First-principles data

Crystal, Symmetry, Case, Theory, Remark, Result
PtRh (110), I41/amd, 6.8-Å-thick slab, HSE06, doubtful: it includes the strain energy of another functional's geometry, surface energy per unit area 2.2 J m-2
Cd5S2Te3, Imm2, -, Stillinger-Weber (force field), -, G_H 25.63 GPa; VRH Young's modulus 65.41 GPa; Poisson's ratio from the Hill-averaged bulk and shear moduli 0.276; aggregate compressional wave velocity V_P 3.854 km s⁻¹; transverse acoustic velocity v_T in polycrystalline form 2.144 km s⁻¹; elastic Debye temperature θ_D 228.6 K